Calculated properties

| Formula | Symmetry | System | Functional | Remark | Result |
|---|---|---|---|---|---|
| adsorbate-free Ru(0001) | - | surface Ru atom (bonded to H and 9 Ru; level with the adsorbate-free surface's top heavy atom; one of 2 alike) beside reacted PhSH (split into C6H5S (on Ru) and H (on Ru)), adsorbed at a surface density of 0.99 × 10¹⁴ per cm² | r²SCAN on r²SCAN+rVV10 geometries | other products may be lower | ground-state q$_{Bader}$(Ru) 0.06 e; Bader charge of Ru with the core hole (hole charge included) -0.22 e; difference between the highest and lowest initial-state Ru 3d5/2 shifts of like atoms 0.09 eV |
| cuprostibite (Cu$_2$Sb) | - | r2SCAN-optimized geometry | GGA-PBEsol | - | v$_F$ (Fermi-surface average) 9.68 ×10⁵ m/s |
| Si(100)-(2×1), with one F on each dimer atom | - | etch step (*Si)2(*SiF)CF + F2(g) → (*Si)2CF2 + *SiF2 (F2 breaking the C-Si dimer bond; C in place of the reacting Si atom), 1.18 nm² cell | r²SCAN+rVV10 | - | change in zero-point energy from the separated reactants to the product 0.09 eV |
| slab model of the orthorhombic Pca21 ZrO$_2$ (001) surface (free-standing, 4 cation layers) | - | polar axis along c, uptake of 2 H$_2$O per face per 27 Å² cell, face polarity as cut | r²SCAN+rVV10 | not checked against measurements; the film left that phase as it relaxed, and what it became depends on the search | average Bader charge per cation in cation layer 1 from the P+ surface 2.70 e; average Bader charge per cation in cation layer 2 from the P+ surface 2.68 e; average Bader charge per cation in cation layer 3 from the P+ surface 2.68 e; average Bader charge per cation in cation layer 4 from the P+ surface 2.70 e |
| the reactant complex of the gas-phase oxidative addition Ru(CO)3 + SiH2Cl2 → Ru(SiH2Cl)Cl(CO)3 | - | singlet | PBE0-D3(BJ)//ωB97X-D3(BJ) | not checked against measurements | H − H(separated reactants) at 298 K -70.5 kJ mol⁻¹ |
| a-InGaZnO (In:Ga:Zn = 1:1:2) | - | In atom (with a share of the trapped electrons; neighbours O at 2.08, 2.26, 2.32 and 2.40 Å; nearest metal Zn at 2.64 Å; 3.47 Å from the defect) at interstitial H (charge -1; as a hydroxyl; nearest metals Zn at 2.3 Å, Zn at 2.4 Å, In at 2.5 Å, Ga at 2.6 Å and Ga at 2.8 Å) | r2SCAN meta-GGA | a learned potential made the glass; it may ionize in a larger cell; metals trap two of the electrons, and in HSE06 such forms are almost never as stable as charge +1 | n$_s$(defect) − n$_s$(no defect) within the same atom's sphere 0.20 |
| Ni1 Si2 | Fm$\bar{3}$m, No. 225 | freestanding [110]-oriented nanowire, 0.47 nm in diameter,, 5-atom Ni$_2$Si$_3$ repeat unit | r2SCAN meta-GGA | - | fraction of bulk bonds broken in the ideal cut (bond cutoff 2.8 Å) 52 %; fraction of atoms with CN < CN_bulk in the ideal bulk-truncated structure 100 % |
| a-InGaZnO (In:Ga:Zn = 4:1:1) | - | O atom (bonded to 2 In and 2 Ga; 3.60 Å from the defect) at interstitial H (charge +1; as a hydroxyl; nearest metals In at 2.4 Å, In at 2.6 Å, In at 2.7 Å, Zn at 2.7 Å and In at 3.1 Å) | LAK on r²SCAN geometries | such values missed their lab check; a learned potential made the glass | ¹⁷O quadrupole coupling constant (C_Q) 3.91 MHz |
| the gas-phase dissociation TiH2F⁺ (rearranged) → TiH2 + F⁺ | - | - | ωB97M-V//ωB97X-D3(BJ) | not checked against measurements | dissociation energy at 0 K 16.18 eV |
| one Al adatom on freestanding perfect 1H-MoS$_2$ monolayer with the in-plane lattice expanded by 4% biaxially | - | - | rev-vdW-DF2 on r²SCAN+rVV10 geometries | not checked against measurements | through-sheet diffusion barrier from where the atom lands 2.40 eV |
| loss of one F atom from adsorbed SiF$_4$ to the Mo(110) surface, leaving SiF$_3$* and F* | - | - | RPBE//rev-vdW-DF2 | not checked against measurements | reaction energy for separately adsorbed reactants and products -0.49 eV |
| 3-layer stack of WSi2N4 in AbBcBbA CaAbAaC AbBcBbA stacking | - | anion positions in capital letters, lowest atomic plane first | HSE06 on r²SCAN+rVV10 geometries | not checked against measurements | mean electrostatic potential at the atomic positions in layer 2 referenced to that in layer 1 (bottom layer counted first) -121.1 mV; mean electrostatic potential at the atomic positions in layer 3 referenced to that in layer 2 (bottom layer counted first) 121.1 mV |
| a-InGaZnO (In:Ga:Zn = 1:3:6) | - | O atom (bonded to 1 Ga and 2 Zn; 3.89 Å from the defect) at interstitial H (charge +1; as a hydroxyl; nearest metals Zn at 2.4 Å, Ga at 2.5 Å, Zn at 2.6 Å, Zn at 2.8 Å and Zn at 2.9 Å) | LAK on r²SCAN geometries | such values missed their lab check; a learned potential made the glass | ¹⁷O quadrupole coupling constant (C_Q) 4.63 MHz |
| gaseous TaF5(C2H4) | - | name: (ethylene)pentafluorotantalum | ωB97X-D3(BJ) | - | length of the shortest bond between central Ta and ligand F 1.844 angstrom; max. central atom-ligand distance d(Ta-F) 1.886 angstrom; distance from central Ta to ligand C 2.831 angstrom; smallest C2H4-Ta-F angle 77 degrees; largest C2H4-Ta-F angle 180 degrees; smallest F–Ta–F bond angle 89 ° |
| slab model of the orthorhombic Pca21 Hf$_{0.5}$Zr$_{0.5}$O$_2$ (101) surface (free-standing, 4 cation layers) | - | spontaneous polarization along c, Hf/Zr/Hf/Zr plane sequence, 3 H$_2$O/37 Å² adsorbed on each face, 1 H⁺/37 Å² shifted from the + face to the − face | r²SCAN on r²SCAN+rVV10 geometries | not checked against measurements | surface energy γ (mean of both faces, relative to the crystal and free H2O at 0 K) -0.2 J/m2; total energy referenced to the bulk monoclinic (P21/c) crystal and isolated H$_2$O molecules at T = 0 K -32.4 meV per cation; bulk energy difference ΔE, parent phase minus monoclinic (P21/c) phase 54.6 meV per cation; change in total energy per cell when the adsorbate-free film takes up H$_2$O (negative if stabilizing) -9.129 eV |
| antipolar orthorhombic (Pbca) ZrO2 with Y on 6.25% of the cation sites and compensating vacancies on 1.56% of the O sites | - | clamped to the polar phase's (111) plane at +2% biaxial strain, in its own lowest orientation, one quasi-random Zr30Y2O63 cell | DFT-LDA | not checked against measurements | min(a$_{pc}$, b$_{pc}$, c$_{pc}$) 5.053 angstrom; median of the three pseudocubic lattice parameters 5.097 angstrom; maximum pseudocubic lattice parameter 5.251 angstrom |
| gaseous NbBr4⁻ | - | triplet, anion of: niobium tetrabromide | ωB97M-V//ωB97X-D3(BJ) | the singlet is spin-contaminated, so the true gap is probably about twice this | electronic energy difference (singlet minus triplet) 0.32 eV |
| non-crystalline In-Ga oxide of metal composition In:Ga = 3:1 | - | In atom (with a share of the trapped electrons; neighbours O at 2.19, 2.20, 2.25, 2.27 and 2.29 Å; nearest metal In at 3.04 Å; 1.97 Å from the defect) at an O vacancy (charge 0; the missing O was bonded to 3 In; nearest metals In at 1.7 Å, In at 2.0 Å, In at 2.1 Å, In at 3.7 Å and In at 3.7 Å) | HSE06 on r²SCAN geometries | such values missed their lab check, which had only other elements; a learned potential made the glass; the structure isn't a minimum in HSE06; it may ionize in a larger cell | ¹¹⁵In NMR quadrupolar coupling parameter C_Q 121 MHz; electric-field-gradient (EFG) asymmetry η 0.72 |
| fluorite-type CoSi$_2$ | Fm$\bar{3}$m, No. 225 | $\mathrm{V_{Co}}$ defect | r2SCAN meta-GGA | not checked against measurements | trace of the relaxation volume tensor -3.7 Å^3; slope of the defect formation energy versus biaxial strain in the (001) plane (tensile positive) 36 meV/%; strain derivative of the defect formation energy under uniaxial tension along [100] 11 meV/% |
| Al1 Cu3 | Pmmn, No. 59 | V_CuV_Al, a < b setting | r2SCAN meta-GGA | not checked against measurements; its lowest form is 2 × Cu vacancy plus Cu on Al's site; a lower path may exist | activation volume for migration along the a axis 3.1 Å^3; attempt frequency for hops along the a axis (Vineyard theory) 6.9 THz; modulus of the transition state's imaginary vibrational frequency for the jump along the a axis 3.6 THz |
| Al1 Ni1 | Pm$\bar{3}$m, No. 221 | $\mathrm{Cr_{Al}}$ defect | r²SCAN + defect scattering theory | not checked against measurements | residual resistivity per atomic percent in the dilute limit 6.08 μΩ cm per at.% |
| Ca2 Li2 O10 Ta3 | I4/mmm, No. 139 | r2SCAN-optimized geometry | HSE06 + Boltzmann transport with a constant mean free path | not checked against measurements | transverse orbital magnetoresistance ratio averaged over three axes for field times mean free path of 100 T nm 0.80 %; transverse orbital magnetoresistance ratio averaged over three axes for field times mean free path of 1000 T nm 43 %; orbital LMR at B × MFP = 100 T nm (mean of three axes) 0.025 %; orbital LMR at B × MFP = 1000 T nm (mean of three axes) 0.38 % |
| a-InGaZnO (In:Ga:Zn = 1:2:1) | - | Ga atom (bonded to 4 O; to 5 O without the defect; 2.37 Å from the defect) at an O vacancy holding one H (charge -1; as H on metal; the missing O was bonded to 1 In, 2 Ga and 1 Zn; nearest metals Zn at 1.8 Å, In at 2.2 Å, Ga at 2.4 Å, Ga at 3.1 Å and Zn at 3.4 Å) | r2SCAN meta-GGA | such values missed their lab check; a learned potential made the glass; it may ionize in a larger cell; metals trap two of the electrons, and in HSE06 such forms are almost never as stable as charge +1 | ⁷¹Ga C_Q 22.4 MHz; electric-field-gradient (EFG) asymmetry η 0.67 |
| NH$_2$/NH-terminated amorphous Si$_3$N$_4$ (4.3 NH$_2$/nm², 4.3 NH/nm²) | - | reaction WF6 → WF5* + F* at a full inhibitor layer of acetic acid (bound by AcOH + NH2* → C2H3O2* + NH3; 4.3 per nm²), less one molecule per cell,, in-plane cell area 1.16 nm² | r²SCAN+rVV10 | one patch of a glass that a learned potential made; the slab has a lower form | Bader net atomic charge of the reacting Si at the saddle point 3.21 e; Bader net atomic charge of the reacting N at the saddle point -1.68 e; Bader net atomic charge of the reacting W at the saddle point 3.36 e; Bader net atomic charge of the reacting F at the saddle point -0.81 e |